First-principles data

| formula | symmetry | case | functional | remark | result |
|---|---|---|---|---|---|
| amorphous HfO2 surface bearing 6.7 OH groups per nm² | - | 2,2,6,6-tetramethyl-3,5-heptanedione (enol) adsorbed, 2.39 nm² supercell | rev-vdW-DF2//r²SCAN+rVV10 | not checked against measurements; one patch of a glass that a learned potential made | molecular adsorption energy (negative if bound) -1.34 eV |
| C3H7NO2(aq) | - | singlet, protonated at amine N; ligand, in any protonation state: L-alaninate | ωB97M-V/SMD//B3LYP-D4 with 12 explicit outer waters | - | mean total intrinsic atomic orbital charge on the outer waters -0.14 e |
| monoclinic ZrO2 | P21/c | substitutional Os on the Zr site, μ_tot(q = -1) = 1 μB, μ_tot(q = -2) = 0 μB | r²SCAN + one-dimensional multiphonon theory with HSE06 coupling | the carrier changes its orbital on the way; such values missed their lab check badly, and real capture can be far faster | direct multiphonon capture cross-section at 300 K (electron capture at charge -1) 3.8e-17 cm² |
| amorphous InGaZnO4 of low density (4.75 g/cm³) | - | Zn atom (bonded to 5 O; 3.70 Å from the defect) at an O vacancy (charge +2; the missing O was bonded to 1 In and 2 Ga; nearest metals In at 2.0 Å, Ga at 2.7 Å, Ga at 3.0 Å, Ga at 3.2 Å and Ga at 3.7 Å) | HSE06 on r²SCAN geometries | such values missed their lab check; a learned potential made the glass; includes a lasting rearrangement of the glass | quadrupole coupling C_Q of ⁶⁷Zn 36.7 MHz |
| SiBrCl2_ads → SiBrCl_ads + Cl_ads on silicon-terminated NbSi2(10-12) | - | - | harmonic transition-state theory on rev-vdW-DF2 | this method missed its lab check on barriers | log10 of the forward rate constant in s⁻¹ (200 °C) 10.2; log10 of the forward rate constant in s⁻¹ (300 °C) 10.6; log10 of the forward rate constant in s⁻¹ (400 °C) 10.9; log10 of the backward rate constant in s⁻¹ (300 °C, per site at unit coverages) 7.9 |
| bare Cu(111) | - | reaction Ru(EtCp)2 → C14H17Ru* + H* (by C-H scission; Ru(EtCp)2 = bis(ethylcyclopentadienyl)ruthenium) at a full inhibitor layer of 1,3-dimethylimidazol-2-ylidene (bound by IMe → C5H7N2* + ½ H2; 3.4 per nm²), 1.48 nm² cell, gas at 10 Pa | transition-state theory on r²SCAN+rVV10 | not checked against measurements; an unconfirmed saddle; assumes that the H is carried off; the inhibitors move aside, over an unknown barrier; with estimated vibrations | log10 of the net rate per site in s⁻¹, ignoring competing reactions (150 °C) -19.4; log10 of the net rate per site in s⁻¹, ignoring competing reactions (250 °C) -15.8; log10 of the net rate per site in s⁻¹, ignoring competing reactions (350 °C) -13.4 |
| the (201) twin boundary in C54 TiSi2 | - | with a the shortest axis and c the longest | PBEsol + Landauer transport | the same calculation in r2SCAN missed its lab check on pure metals' clean boundaries | specific resistance 2.31 fΩ m²; mean electron reflection probability 60.4 %; Landauer conductance per area 0.2618 ×10¹⁵ S/m² |
| N(CH3)3 overlayer on Al3Sc(111) with both Al and Sc exposed | - | surface cell area 1.16 nm² | rev-vdW-DF2 | not checked against measurements | mean adsorption energy per adsorbate (negative if bound) (0.9 per nm²) -1.02 eV; mean adsorption energy per adsorbate (negative if bound) (1.7 per nm²) -0.96 eV; mean adsorption energy per adsorbate (negative if bound) (2.6 per nm²) -0.91 eV; mean adsorption energy per adsorbate (negative if bound) (3.4 per nm²) -0.87 eV |
| AlH2(acac) surface species on the (111) facet of Ni | - | acac: acetylacetonate | detailed balance with unit sticking on rev-vdW-DF2 | this method missed its lab check on binding energies; a bond is so stretched that an adsorbate may be little more than its pieces; a pose with a barely broken bond is lower; some starts fell apart, so it may be short-lived | log10 of the desorption rate constant in s⁻¹ (200 °C) -4.1; log10 of the desorption rate constant in s⁻¹ (300 °C) -0.1; log10 of the desorption rate constant in s⁻¹ (400 °C) 2.6 |
| O_i defect in amorphous In-Zn oxide, cation ratio In:Zn = 1:5 | - | at a site where it rests at charge 0 as a peroxide ion, with O bonded to In at 2.16 Å, In at 2.21 Å, and O bonded to Zn at 1.97 Å, Zn at 2.00 Å | HISS | a learned potential made the glass; not checked against measurements, and a related check on crystals missed; a single hole may be bound too weakly; one site in one model; a lower form of another sort isn't counted | effective correlation energy U -0.62 eV |
| Hg2Cd | I4/mmm | - | PBEsol + Boltzmann transport with electron-phonon scattering | the same calculation in r2SCAN missed its lab check on Hall coefficients for a constant mean free path; the lattice has imaginary phonons at 295 K in one or more functionals; the phonons aren't converged | ordinary weak-field Hall coefficient at 295 K (negative if electron-like) (field along a) 0.092 ×10⁻¹⁰ m³/C; ordinary weak-field Hall coefficient at 295 K (negative if electron-like) (field along c) 0.502 ×10⁻¹⁰ m³/C; ordinary weak-field Hall coefficient at 295 K (negative if electron-like) (averaged over directions) 0.229 ×10⁻¹⁰ m³/C; phonon-limited Hall mobility at 295 K (from the means over directions) 1.4 cm²/(V s) |
| In-Ga-Zn oxide (amorphous, 5:1:3 metal atomic ratio) | - | O atom (neighbours Ga at 1.82 Å (which has 3 O), In at 2.08 Å (5 O), In at 2.19 Å (6 O); 2.92 Å from the defect) at an O vacancy (charge +1; the missing O was bonded to 1 In, 1 Ga and 1 Zn; nearest metals Ga at 1.6 Å, Zn at 1.7 Å, In at 2.3 Å, Zn at 3.4 Å and In at 3.5 Å) | r2SCAN | a learned potential made the glass; it may ionize in a larger cell; this form is never the stable one in HSE06 | net s spin on the atom (in its PAW sphere) 0.006 electrons; net p spin on the atom (in its PAW sphere) 0.059 electrons |
| bare WC(0001), ending in W | - | reaction SiMe3(NMe2) → SiMe3* + NMe2* (SiMe3(NMe2) = (dimethylamino)trimethylsilane), 0.88 nm² supercell | optB88-vdW//r²SCAN+rVV10 | r2SCAN+rVV10 missed its lab check on barriers; a higher saddle may lie on the way; a lower, reacted state exists; an unconfirmed saddle | activation barrier (from the adsorbed state) 0.74 eV |
| AlNi | Pm-3m | Rh diffusing by the vacancy mechanism, Ni-site species + V_Ni pair, chemical-potential range cut off by elemental precipitation or spontaneous vacancies, stability against other compounds not imposed | RPBE on r²SCAN geometries | the same calculation in r2SCAN missed its lab check; diffusion in real samples may be far faster | activation energy of diffusion with equilibrium vacancies (Ni-rich) 3.82 eV; activation energy of diffusion with equilibrium vacancies (Al-rich) 2.78 eV |
| GaRhY | Pnma | relaxed using the r2SCAN functional, b the shortest axis and c the longest | r2SCAN | - | product ρλ of resistivity and mean free path (constant mean free path, along a) 15.5 ×10⁻¹⁶ Ω m²; product ρλ of resistivity and mean free path (constant mean free path, along b) 9.58 ×10⁻¹⁶ Ω m²; product ρλ of resistivity and mean free path (constant mean free path, along c) 49.5 ×10⁻¹⁶ Ω m²; product ρλ of resistivity and mean free path (constant mean free path, from the conductivity's mean over directions) 15.9 ×10⁻¹⁶ Ω m² |
| polar orthorhombic (Pca21) ZrO2 with Y on 6.25% of the cation sites and compensating vacancies on 1.56% of the O sites | - | (001) film at -2% biaxial strain, one quasi-random Zr30Y2O63 cell, single domain, axis 1 the long one and 3 along the polarization as counted from fluorite | r²SCAN+rVV10 | functionals disagree widely | clamped-ion piezoelectric constant e33 0.65 C/m²; internal-strain part of the piezoelectric constant e33 -1.60 C/m² |